Calculated properties

Formula & Case & Functional & Remark & Result \\
\hline
elementary step Mo(CH₂CHCH₂)₄* + O* → Mo(CH₂CHCH₂)₃(CH₂CHCH)* + OH* on Mo(110) & - & RPBE//rev-vdW-DF2 & - & transition-state energy relative to the separately adsorbed reactants 1.51 eV \\
amorphous multicomponent oxide with In, Ga and Zn cations in a mole ratio of 4:1:1 & In atom (bonded to 6 O at 2.06 to 2.53 Å), non-defective cell, melt-quench realization 1 & LAK on r2SCAN geometries & such values missed their lab check, which had only other elements; a learned potential made the glass & ¹¹⁵In quadrupole coupling C_Q (eQV_zz/h) -136 MHz \\
non-crystalline InGaZnO₄ & Zn atom (bonded to 4 O; 3.89 Å from the defect) at an O vacancy (charge 0; the missing O was bonded to 1 In and 3 Zn; nearest metals Zn at 1.6 Å, Zn at 1.8 Å, In at 1.9 Å, Zn at 2.5 Å and Ga at 3.3 Å) & HSE06 on r2SCAN geometries & such values missed their lab check; a learned potential made the glass; the sign means little, as η is near 1 & ⁶⁷Zn quadrupole coupling C_Q (eQV_zz/h) -25.6 MHz \\
amorphous SiO₂ film surface with an areal OH density of 4.1/nm² & bis(ethylcyclopentadienyl)ruthenium adsorbed on a full inhibitor layer of tris(dimethylamino)(methyl)silane (bound by SiMe(NMe2)3 + H* → SiC5H15N2* + C2H7N; 1.4 per nm²), 1.45 nm² supercell & transition-state theory on optB88-vdW//r2SCAN+rVV10 & not checked against measurements; one patch of a glass that a learned potential made; the slab has a lower form; with estimated vibrations & Arrhenius Ea for molecular desorption at 250 °C 1.05 eV; log10 of the rate constant for non-dissociative desorption in s⁻¹ at 150 °C 5.7; log10 of the rate constant for non-dissociative desorption in s⁻¹ at 250 °C 8.1; log10 of the rate constant for non-dissociative desorption in s⁻¹ at 350 °C 9.7 \\
thermal ALD of Rh on Rh(111) from Rh(EtCp)(CO)2, then NH3, then H2 & doses: 10 Pa for 2 s then 100 Pa for 10 s then 100 Pa for 10 s, with 5 s purges & a mean-field microkinetic model on rev-vdW-DF2 (worse than guessing on published processes) & this model missed its lab check; the model has no sink for the precursor's carbon, so any that stays limits growth; the precursor may go on decomposing, so the real window may end far lower; the film may be impure; by-products leave only because the model's crowding weakens their binding; the window has gaps & lower limit of the ALD temperature window (scanned from 50 to 400 °C) 125 °C \\
initially bare Si(100), with buckled dimers (p(2×2)), after adsorbing 3.4 Cl per nm² & 1.18 nm² cell & rev-vdW-DF2//r2SCAN+rVV10 & r2SCAN+rVV10 missed its lab check on level shifts & surface-modification-induced change in vacuum level relative to the electrostatic potential at the slab center 0.47 eV \\
Ni(111) with adsorbed CH₃N(C)CH₂C & - & r2SCAN+rVV10//rev-vdW-DF2 & the same calculation in rev-vdW-DF2 missed its lab check & ΔE_form with CH₄, NH₃ and H₂ gases as the energy reference 5.00 eV \\
the first intermediate in the aqueous cleavage of the Si-N bond of Si(OH)3-NHBH2 (a cluster model of SiBN) by HF2⁻ & 3 further explicit waters, etchant at 1 mol/L, associative path; at this point: adduct & ωB97M-V/SMD//B3LYP-D4 & - & WBI of the Si–N bond to the leaving group 0.66; net atomic charge of the silicon centre from intrinsic atomic orbitals 1.89 e; intrinsic atomic orbital (IAO) charge of the departing nitrogen -0.95 e; Wiberg bond index of the newly formed Si–F bond 0.47 \\